Calculated properties

Ir₂Si (space group Pnma) / DFT (r2SCAN) / shear modulus G: 118 GPa / elastic modulus: 313 GPa
La2ZrO5 (space group Pnma) / DFT (PBEsol) / shear modulus G: 53 GPa / elastic modulus: 138 GPa
Ga₇Co₂Mg₃ (space group C2/c) / DFT (r2SCAN) / shear modulus G: 48 GPa / elastic modulus: 121 GPa
Rh3Si4 (space group Pnma) / DFT (r2SCAN) / shear modulus G: 101 GPa / elastic modulus: 258 GPa